A (111) slab of L12 AgCu$_3$ (Pm$\bar{3}$m, no. 221) (slab thickness = 4.3 Å) was studied in PBEsol (remark: doubtful), where its work function equals 4.83 eV.
Al$_3$As$_5$GaIn$_3$P$_2$ (Cm, no. 8) was studied in LDA, where its volume equals 23.7 Å³ per atom.
Within HSE06, a (110) slab of Cs$_2$Ni$_3$S$_4$ (Fmmm, no. 69) (slab thickness = 10.1 Å) (remark: doubtful: the run may have ended in a false, metastable or unconverged electronic or spin state) is found to have a largest spin moment on one atom of 0.814 μB.
Within LDA, the (10-11) surface of Pd2AuSi4 (R-3m) (10.0 Å film) is found to have a density of states within about 0.2 eV of the Fermi level of 0.327 states/eV per atom.
Within OFR2, Ir substituting for Zn in zinc-blende ZnSe (F-43m) (1 in 16) is found to have a calculated widest gap near the Fermi level of 0.548 eV and a calculated gap between filled and empty levels of 0.548 eV. As measured, undoped ZnSe (F-43m) has a band gap of 2.7 eV (bulk).
A (100) slab of NbNiSi$_2$ (P4/nmm, no. 129) (slab thickness = 3.5 Å) was studied in r2SCAN, where its largest spin moment on one atom equals 0.000 μB.
A (10$\bar{1}$0) slab of PSe$_2$Y$_3$ (P$\bar{3}$m1, no. 164) (slab thickness = 13.8 Å) was studied in r2SCAN, where its density of states within about 0.2 eV of the Fermi level equals 0.390 states/eV per atom.
Within vdW-DF, Al$_2$InS$_8$Sr$_2$V (P$\bar{4}$2m, no. 111) is found to have a largest spin moment on one atom of 1.907 μB and an energy of mixing from SrVAlS4 and SrInAlS4 in the P4/nbm structure of 5.309 meV/atom.
Within r2SCAN+SOC, Ga$_2$PdRu (P4/mmm, no. 123) is found to have a formation energy of -0.51 eV per atom.
Ga substituting for C ($\mathrm{Ga_{C}}$) in zinc cyanamide (C2, no. 5) (site fraction 1/8) was studied in PBEsol (remark: doubtful: the cell isn't fully relaxed), where its net spin moment of the cell equals 1 μB and its largest spin moment on one atom equals 0.445 μB.
Within r2SCAN, Sr3AsSb (Pmmn) is found to have a volume of 35.8 Å³ per atom.
Pt substituting for Ni ($\mathrm{Pt_{Ni}}$) (site 1 of 2) in IrMgNi$_2$O$_6$ (R3, no. 146) (site fraction 1/8) was studied in r2SCAN+rVV10, where its net spin moment of the cell equals 11.98 μB and its largest spin moment on one atom equals 1.415 μB.
Within PBEsol, the (0001) surface of Ir2Rh (P-3m1) (13.2 Å film) is found to have a density of states within about 0.2 eV of the Fermi level of 1.247 states/eV per atom.
A (110) slab of Ag$_2$ScZn (P4mm, no. 99) (slab thickness = 9.4 Å) was studied in LDA, where its density of states within about 0.2 eV of the Fermi level equals 0.716 states/eV per atom.
A (100) slab of ordered Cd$_{0.5}$Zn$_{0.5}$S (P$\bar{4}$m2, no. 115) (slab thickness = 17.7 Å) was studied in PBEsol, where its ionization energy equals 5.94 eV.
The (001) surface of Mn2Zn5 (C2/c) (10.2 Å film) was studied in PBEsol (remark: not the ground state), where its density of states within about 0.2 eV of the Fermi level equals 0.588 states/eV per atom, its spin polarisation near the Fermi level equals -33.91 % and its largest spin moment on one atom equals 3.627 μB.
Within HSE06, a neutral Sn vacancy in MgCu2SnTe4 (P-42m) (32-atom cell, from the pure elements) (remark: doubtful: it includes the strain energy of another functional's geometry) is found to have a formation energy of 3.67 eV.
Within HSE06+D3(BJ), Bi substituting for Te (site 1 of 2) in Pt4S3Se3Te2 (P1) (1 in 4) is found to have a density of states within about 0.4 eV of the Fermi level of 0.210 states/eV per atom.
Within r2SCAN+rVV10, Ca substituting for La ($\mathrm{Ca_{La}}$) in Ba$_2$LaO$_6$Ta (R$\bar{3}$, no. 148) (site fraction 1/4) is found to have a net spin moment of the cell of 1 μB and a largest spin moment on one atom of 0.094 μB.
Within HSE06, Be$_2$SSe$_4$Zn$_3$ (Imm2, no. 44) is found to have a formation energy of -0.89 eV per atom.
Within r2SCAN+SOC, the (010) surface of WMo2Ge6 (Immm) (16.4 Å film) is found to have a density of states within about 0.2 eV of the Fermi level of 0.415 states/eV per atom.
Within r2SCAN, P substituting for O ($\mathrm{P_{O}}$) (next to 1 Ca, 1 O and 2 Zr) in CaO$_8$TeZr$_2$ (Cmmm, no. 65) (P doping level: 12.5%) is found to have a net spin moment of the cell of 1 μB.
Within HSE06, a (100) slab of Al$_2$CaTe$_4$ (I422, no. 97) (slab thickness = 12.0 Å) is found to have a surface energy of 0.12 J/m².
Within rev-vdW-DF2, AsGe$_3$LaRh$_6$ (P$\bar{6}$m2, no. 187) is found to have a density of states within about 0.4 eV of the Fermi level of 0.407 states/eV per atom.